Crystal	System	Theory	Remark	Result
conversion of adsorbed NCHO and adsorbed oxygen into adsorbed NCO and adsorbed OH on Cu(111)	-	harmonic transition-state theory on rev-vdW-DF2	this method missed its lab check on barriers	base-10 logarithm of the per-site forward rate constant in s⁻¹ at 200 °C and unit coverages 2.4; base-10 logarithm of the per-site forward rate constant in s⁻¹ at 300 °C and unit coverages 4.3; base-10 logarithm of the per-site forward rate constant in s⁻¹ at 400 °C and unit coverages 5.7; log10(k_rev/s⁻¹) at 300 °C, per site at unit coverages -5.9
wurtzite Al0.75Sc0.25N with Y on 8.33% of the cation sites	(0001) film at +1% biaxial strain, one quasi-random Al32Sc12Y4N48 cell, uniform polarization reversal through the layered hexagonal structure	PBEsol	-	spontaneous polarisation along c, taken as half the switched charge 99.9 μC cm⁻²
amorphous SiO2 with 4.1 OH per nm²	reaction O-[C3H9Si]* + Ta(NMe2)5 → O-Ta(NMe2)4* + [C3H9Si]NMe2 (Ta(NMe2)5 = pentakis(dimethylamido)tantalum) at a full inhibitor layer of (dimethylamino)trimethylsilane (bound by SiMe3(NMe2) + H* → SiC3H9* + C2H7N; 2.8 per nm²), 1.45 nm² cell, gas at 10 Pa	transition-state theory on ωB97M-V//r²SCAN+rVV10	not checked against measurements; from a constrained structure, not a true saddle; one patch of a glass that a learned potential made; the final products' energy is unknown; the slab has a lower form; with estimated vibrations	base-10 logarithm of the per-site net rate in s⁻¹ at 150 °C, assuming no competing reactions -35.4; base-10 logarithm of the per-site net rate in s⁻¹ at 250 °C, assuming no competing reactions -29.2; base-10 logarithm of the per-site net rate in s⁻¹ at 350 °C, assuming no competing reactions -25.0
polar o-Hf0.5Zr0.5O2 with 3.12% of the cations replaced by Sr and 1.56% of the O sites left vacant as compensation	(001) film, 0% biaxial strain, Zr16Hf15SrO63 SQS cell, single domain, axis 1 = long axis, axis 3 ∥ P (fluorite reference)	r2SCAN	not checked against measurements	effective thin-film piezoelectric coefficient d33,f (substrate-clamped, along the surface normal) -3.54 pm/V